Ti2RhGa (space group Cmmm) | r²SCAN | E_form: -0.63 eV per atom